yttrium copper hafnium oxide (Y2CuHfO6) (P21/c) by r2SCAN -> crystal density 7.02 g/cm3, E_hull (compound itself excluded from the hull) 40 meV/atom, cohesive energy Ec 6.77 eV/atom